DFT results

With PBEsol on rescaled r²SCAN geometries, we obtain for a freestanding 1.37 nm thick membrane with (111) surface orientation, made of molybdenum (No. 229) (15-atomic-layer-thick film) (remark: not checked against measurements) an energy per atom relative to the bulk crystal at 0 K of 0.476 eV per atom and an effective surface energy γ_eff at 0 K (excess energy per nominal area) of 3.37 J m-2.
Calculations on a freestanding 1.77 nm thick membrane with (110) surface orientation, made of iridium (No. 225) (13-atomic-layer-thick film) with r²SCAN (remark: not checked against measurements) yield an energy per atom relative to the bulk crystal at 0 K of 0.313 eV per atom and an effective surface energy γ_eff at 0 K (excess energy per nominal area) of 3.11 J m-2.
With PBEsol on rescaled r²SCAN geometries, we obtain for an unsupported Ø 0.76 nm nanowire with [110] axial orientation, made of copper (No. 225) (10-atom repeat unit) (remark: not checked against measurements) an energy per atom relative to the bulk crystal at 0 K of 0.716 eV per atom and an effective surface energy γ_eff at 0 K (excess energy per nominal area) of 1.92 J m-2.
With PBEsol on rescaled r²SCAN geometries, we obtain for an unsupported Ø 0.8 nm nanowire with [110] axial orientation, made of ruthenium aluminide (No. 221) (Al8Ru8 per period, 16 atoms in total) (remark: not checked against measurements) an energy per atom relative to the bulk crystal at 0 K of 1.234 eV per atom and an effective surface energy γ_eff at 0 K (excess energy per nominal area) of 3.00 J m-2.
With PBEsol, we obtain for a freestanding 1 nm thick membrane with (110) surface orientation, made of cobalt aluminide (No. 221) (5-atomic-layer-thick film) (remark: not checked against measurements) an energy per atom relative to the bulk crystal at 0 K of 0.342 eV per atom and an effective surface energy γ_eff at 0 K (excess energy per nominal area) of 2.43 J m-2.
Calculations on a free-standing 1.7 nm thick (001) film of TiSi2 (Fddd) (with a the shortest axis and c the longest, 8 atomic layers) with RPBE on rescaled r²SCAN geometries (remark: not checked against measurements) yield an energy per atom relative to the bulk crystal at 0 K of 0.182 eV per atom and an effective surface energy γ_eff at 0 K (excess energy per nominal area) of 1.74 J m-2.
With RPBE on rescaled r²SCAN geometries, we obtain for a free-standing 0.45 nm thick (112) film of NbAs (I41md) (4 atomic layers, unlike faces with the top one Nb-terminated) (remark: not checked against measurements) an energy per atom relative to the bulk crystal at 0 K of 0.591 eV per atom and an effective surface energy γ_eff at 0 K (excess energy per nominal area) of 1.19 J m-2.
With RPBE on rescaled r²SCAN geometries, we obtain for an unsupported Ø 1.65 nm nanowire with [100] axial orientation, made of molybdenum disilicide (No. 139) (Mo17Si34 per period, 51 atoms in total) (remark: not checked against measurements) an energy per atom relative to the bulk crystal at 0 K of 0.464 eV per atom and an effective surface energy γ_eff at 0 K (excess energy per nominal area) of 2.25 J m-2.